Simulation summary

hexagonal TlZnSm in P63/mmc, (11-21)-oriented surface, outermost layer half a plane of ZnTl, subsurface Sm by r2SCAN meta-GGA → surface energy averaged over both terminations 1.15 J/m^2, mean surface stress (fxx + fyy)/2 (tension positive) 1.1 N/m
orthorhombic Al4Pt3La2Si2 in Cmmm, (0 0 1)-oriented surface, outermost layer Pt2Al2Si2, subsurface La2PtAl2 and, on the other side, outermost layer La2PtAl2, subsurface Pt2Al2Si2 by r2SCAN meta-GGA → surface energy averaged over both terminations 1.52 J/m^2, mean surface stress (fxx + fyy)/2 (tension positive) 0.9 N/m
hexagonal Rh3YB2 in P6/mmm, (0001)-oriented surface, outermost layer 3 Rh, subsurface YB2 and, on the other side, outermost layer YB2, subsurface 3 Rh by r2SCAN meta-GGA → surface energy averaged over both terminations 2.18 J/m^2, mean surface stress (fxx + fyy)/2 (tension positive) 1.9 N/m
hexagonal Pb3NiLa5 in P63/mcm, (0001)-oriented surface, outermost layer La2Ni, subsurface La3Pb3 and, on the other side, outermost layer La3Pb3, subsurface La2Ni by r2SCAN meta-GGA → surface energy averaged over both terminations 0.82 J/m^2, mean surface stress (fxx + fyy)/2 (tension positive) -0.1 N/m
tetragonal Cu3YBa2O6, (1 0 2)-oriented surface, outermost layer O, subsurface CuO (out of CuO2) and Ba and, on the other side, outermost layer O (out of CuO2), subsurface Y by r2SCAN meta-GGA → surface energy averaged over both terminations 1.06 J/m^2, mean surface stress (fxx + fyy)/2 (tension positive) 0.5 N/m
Sr2ZnO3 in Pnma, (001) surface, ending in Sr over O and, on the other side, ending in Zn over O by r2SCAN meta-GGA → surface energy averaged over both terminations 0.84 J/m^2, depth of empty surface states below the conduction band minimum 0.38 eV, mean surface stress (fxx + fyy)/2 (tension positive) 1.5 N/m
monoclinic Ag2Te3S in Cc, (1 3 -2)-oriented surface, outermost layer 3 Te (out of Ag4Te5), subsurface TeS2 and, on the other side, outermost layer Ag4Te2 (out of Ag4Te5), subsurface TeS2 by r2SCAN+rVV10 → surface energy averaged over both terminations 0.46 J/m^2, mean surface stress (fxx + fyy)/2 (tension positive) -0.3 N/m
RuIr3O8 in Immm, (011) surface, ending in 2 O over RuIr and, on the other side, ending in 2 O over 2 Ir by r2SCAN meta-GGA → surface energy averaged over both terminations 2.20 J/m^2, mean surface stress (fxx + fyy)/2 (tension positive) 1.9 N/m
tetragonal Ca5TeSe4 in I4/m, (1 1 0)-oriented surface, outermost layer CaTe, subsurface CaSe and, on the other side, outermost layer CaSe, subsurface CaSe and CaSe by r2SCAN+rVV10 → surface energy averaged over both terminations 0.73 J/m^2, mean surface stress (fxx + fyy)/2 (tension positive) 0.7 N/m
tetragonal NiSrSi3 in I4mm, (0 0 1)-oriented surface, outermost layer half a plane of Sr, subsurface Si and, on the other side, outermost layer half a plane of Sr, subsurface Ni by r2SCAN meta-GGA → surface energy averaged over both terminations 1.24 J/m^2, mean surface stress (fxx + fyy)/2 (tension positive) 0.5 N/m
Remeika phase Sn13Rh4La3, (1 0 0)-oriented surface, outermost layer half a plane of Sn, subsurface 2 Sn and LaRh4 and, on the other side, outermost layer half a plane of Sn, subsurface La2Sn5 by r2SCAN meta-GGA → surface energy averaged over both terminations 0.92 J/m^2, mean surface stress (fxx + fyy)/2 (tension positive) 1.6 N/m
orthorhombic Sc9Te2 in Cmc21, (0 1 0)-oriented surface, outermost layer Sc, subsurface 3 Sc by r2SCAN meta-GGA → surface energy averaged over both terminations 1.18 J/m^2, mean surface stress (fxx + fyy)/2 (tension positive) 0.8 N/m
LiSr3IrO6 in C2/c, (001) surface, ending in Sr over O and, on the other side, ending in O over LiSr by r2SCAN meta-GGA → surface energy averaged over both terminations 1.20 J/m^2, mean surface stress (fxx + fyy)/2 (tension positive) -0.2 N/m
tetragonal CuPtCaSi2 in I-4m2, (1 0 3)-oriented surface, outermost layer Pt, subsurface Si and, on the other side, outermost layer Cu, subsurface Si by r2SCAN meta-GGA → surface energy averaged over both terminations 1.12 J/m^2, mean surface stress (fxx + fyy)/2 (tension positive) -0.4 N/m
tetragonal TaSnScO6 in P42nm, (1 0 2)-oriented surface, outermost layer O, subsurface Sn and, on the other side, outermost layer O, subsurface Sc by r2SCAN meta-GGA → surface energy averaged over both terminations 1.55 J/m^2, mean surface stress (fxx + fyy)/2 (tension positive) 0.0 N/m
tetragonal MoTaSr2O6 in I4/m, (0 0 1)-oriented surface, outermost layer TaMoO4, subsurface Sr2O2 and, on the other side, outermost layer Sr2O2, subsurface TaMoO4 by r2SCAN+U → surface energy averaged over both terminations 1.38 J/m^2, occupied surface-state level above the bulk VBM 0.63 eV, depth of empty surface states below the conduction band minimum 0.39 eV, mean surface stress (fxx + fyy)/2 (tension positive) 1.1 N/m
Hf2NiRuSb2 in I-42d, (001) surface, ending in NiRu over Hf2Sb2 and, on the other side, ending in Hf2Sb2 over NiRu by r2SCAN meta-GGA → surface energy averaged over both terminations 1.98 J/m^2, mean surface stress (fxx + fyy)/2 (tension positive) 1.4 N/m
ReB2-type tungsten diboride in P63/mmc, (0001)-oriented surface, outermost layer W, subsurface B and, on the other side, outermost layer B, subsurface B by r2SCAN meta-GGA → surface energy averaged over both terminations 4.26 J/m^2, mean surface stress (fxx + fyy)/2 (tension positive) 3.4 N/m
cubic Ti4P3 in I-43d, (3 1 0)-oriented surface, outermost layer Ti, subsurface P and, on the other side, outermost layer TiP2, subsurface Ti4P by r2SCAN meta-GGA → surface energy averaged over both terminations 1.59 J/m^2, mean surface stress (fxx + fyy)/2 (tension positive) 2.0 N/m
Ca3Mg3In2Ga in P-62m, (11-21) surface, ending in half a plane of Ga over half a plane of Mg and 2 In and, on the other side, ending in half a plane of Mg over half a plane of Ga and Ca by r2SCAN meta-GGA → surface energy averaged over both terminations 0.86 J/m^2, mean surface stress (fxx + fyy)/2 (tension positive) 0.2 N/m
orthorhombic Ga2Ta in Cmcm, (0 1 0)-oriented surface, outermost layer 2 Ga, subsurface Ta and, on the other side, outermost layer Ta, subsurface Ga by r2SCAN meta-GGA → surface energy averaged over both terminations 1.62 J/m^2, mean surface stress (fxx + fyy)/2 (tension positive) -0.1 N/m
monoclinic VCaO3 in C2/m, (1 1 0)-oriented surface, outermost layer half a plane of O, subsurface Ca and, on the other side, outermost layer half a plane of O, subsurface V by r2SCAN meta-GGA → surface energy averaged over both terminations 1.28 J/m^2, mean surface stress (fxx + fyy)/2 (tension positive) -1.7 N/m
rhombohedral InBiTe2 in R3m, (10-11)-oriented surface, outermost layer Te, subsurface In and, on the other side, outermost layer Te, subsurface Bi by r2SCAN+rVV10 → surface energy averaged over both terminations 0.44 J/m^2, mean surface stress (fxx + fyy)/2 (tension positive) 0.5 N/m
tetragonal Mn3Nb2Ta in P4/mmm, (1 0 0)-oriented surface, outermost layer TaNb2, subsurface 3 Mn and, on the other side, outermost layer 3 Mn, subsurface TaNb2 by r2SCAN meta-GGA → surface energy averaged over both terminations 3.69 J/m^2, mean surface stress (fxx + fyy)/2 (tension positive) 2.4 N/m